Calculated properties

Compound  Symmetry  Case  Functional  Remark  Result
Ruddlesden–Popper Sr₄Cr₃O₁₀  -  N atom occupying an O lattice site (N_{O}) (site 2 of 4), N doping level: 10%  HSE  not the ground state  net spin moment of the cell 5 μB; largest spin moment on one atom 2.273 μB
rhombohedral CsBeBr₃  R3m  neutral Br vacancy (V_{Br}), supercell of 35 atoms  r²SCAN  -  net spin moment of the cell 1 μB; largest spin moment on one atom 0.070 μB
wolframite-type indium vanadate  P2/c  Be atom occupying an In lattice site (Be_{In}), 1/4 substitution  GGA-PBEsol  -  net spin moment of the cell 1 μB; largest spin moment on one atom 0.520 μB
monoclinic Ag₂In₂SeTe₃  C2  Bi atom occupying a Te lattice site (Bi_{Te}) (site 1 of 2), 1/12 substitution  r²SCAN  -  net spin moment of the cell 1 μB; largest spin moment on one atom 0.306 μB
chalcopyrite cadmium silicon phosphide  -  Gd atom occupying a Cd lattice site (Gd_{Cd}), 1/8 substitution  GGA-PBEsol  doubtful  net spin moment of the cell 7.325 μB; largest spin moment on one atom 6.922 μB
triclinic LiHAlPO₅  P1̄  Si atom occupying an Al lattice site (Si_{Al}) (site 1 of 2), 1/4 substitution  r2SCAN+rVV10  -  net spin moment of the cell 1 μB; largest spin moment on one atom 0.335 μB
tetragonal Zr₃GeO₈  I4̄2m  Ca atom occupying a Zr lattice site (Ca_{Zr}) (8-fold site), 1/6 substitution  r2SCAN+rVV10  -  net spin moment of the cell 2 μB; largest spin moment on one atom 0.237 μB
rhombohedral BiAlO3  R3c  Pd substituting for Al, 1 in 8  r²SCAN  -  net spin moment of the cell 1 μB; largest spin moment on one atom 0.614 μB
rhombohedral Mg₂Ti₃AlS₈  R3̄m  neutral Mg-on-Ti antisite (Mg_{Ti}), supercell of 28 atoms  HISS  -  net spin moment of the cell 4 μB; largest spin moment on one atom 0.875 μB
monoclinic V₅S₈ (pentavanadium octasulfide)  C2/m  B atom occupying a S lattice site (B_{S}) (site 2 of 3), 1/16 substitution  LDA  doubtful: the moment doesn't fit the electron count, so bands are partly filled on this k-mesh  net spin moment of the cell 5.436 μB; largest spin moment on one atom 1.718 μB
MnAl  Pm-3m  Mg substituting for Mn, 1 in 16  GGA-PBEsol  doubtful  net spin moment of the cell 26.75 μB
tetragonal CaB₂H₈  P4₂/m  neutral H vacancy (V_{H}) (site 3 of 3), supercell of 44 atoms  WC  -  net spin moment of the cell 1 μB; largest spin moment on one atom 0.492 μB
monoclinic Cd₅Hg₂ZnS₈  Cm  neutral Cd vacancy (V_{Cd}) (site 3 of 5), supercell of 48 atoms  r2SCAN+D3(BJ)  doubtful: the moment doesn't fit the electron count, so bands are partly filled on this k-mesh  net spin moment of the cell 1.003 μB; largest spin moment on one atom 0.210 μB
tetragonal LaCoSb₂  P4/nmm  neutral La vacancy (V_{La}), supercell of 32 atoms  GGA-PBEsol  doubtful  net spin moment of the cell 5.683 μB
Ca3Fe3Si2SbO14  P321  neutral Si-on-Fe antisite, 46-atom cell  GGA-PBEsol  not the ground state  net spin moment of the cell 24 μB; largest spin moment on one atom 3.678 μB
rhombohedral CsNaPb₂Br₆  R3  neutral Br vacancy (V_{Br}) (site 2 of 2), supercell of 30 atoms  optB86b-vdW  -  net spin moment of the cell 1 μB; largest spin moment on one atom 0.420 μB